Ca₃HgZn₂Al₁₀Te₂₀ (space group P1, no. 1) by r²SCAN => bulk modulus B 27 GPa
Ca₄Cu₂Te₃ (space group P3̄m1, no. 164) by PBEsol => bulk modulus B 46 GPa
Li2Ni2Ga3 (space group R3m) by r²SCAN => bulk modulus B 90 GPa
BiInS₃ (space group Pm, no. 6) by r²SCAN+rVV10 => bulk modulus B 34 GPa
Ti₂Ru₂PtTe (space group I4/mmm, no. 139) by r²SCAN => bulk modulus B 47 GPa
BeZnP₄ (space group Pbca, no. 61) by r²SCAN => bulk modulus B 82 GPa
K3Cu3P2 (space group R-3m) by r²SCAN => bulk modulus B 30 GPa
PbF2 (space group Fm-3m) by r²SCAN+rVV10 => bulk modulus B 81 GPa [experiment: bulk modulus = 60.7 GPa (β)]
Sc₅ON₄ (space group I4/m, no. 87) by r²SCAN => bulk modulus B 210 GPa
Ac₂SbAs (space group R3̄m, no. 166) by r²SCAN+rVV10 => bulk modulus B 59 GPa
CoPt2 (space group P63mc) by r²SCAN => bulk modulus B 232 GPa
Mg₅Cd₃Hf₄O₁₆ (space group C2, no. 5) by r²SCAN+rVV10 => bulk modulus B 147 GPa
Ba₂CoMoO₆ (space group Fm3̄m, no. 225) by r²SCAN+U => bulk modulus B 140 GPa
Fe₁₂Co₉Ge₂C₆ (space group Fm3̄m, no. 225) by PBEsol => bulk modulus B 286 GPa
Mn₅FeCo₆ (space group Cmmm, no. 65) by r²SCAN => bulk modulus B 208 GPa
NiTi(PO₄)₂ (space group R3, no. 146) by r²SCAN+U => bulk modulus B 143 GPa